InGaPSb (I2₁2₁2₁, no. 24), As_P, site fraction 1/8 | HSE06 | calculated widest DOS gap near the Fermi level EF: 0.926 eV | calculated highest occupied to lowest unoccupied eigenvalue gap: 0.926 eV
Ga₇As₅Sb₂ (P1, no. 1), Oᵢ⁰, 28-atom supercell | GW (G0W0 from r²SCAN) | calculated widest DOS gap near the Fermi level EF: 1.048 eV | calculated highest occupied to lowest unoccupied eigenvalue gap: 1.048 eV